Simulation summary

Compound, System, Functional, Remark, Indium 3d5/2 core-electron binding energy shift (ΔCEBE) from the same level in the substrate [eV]
"In2O3(111) (bixbyite, clean surface)", "surface In atom (bonded to 5 O, and to N of the adsorbate; 0.9 Å below the adsorbate-free surface's top heavy atom; one of 2 alike) beside intact adsorbed Hf(NEtMe)4, at a coverage of 0.56/nm²", HSE06 ΔSCF on r2SCAN+rVV10 geometries, "its lab check passed, but had no case like this", 0.10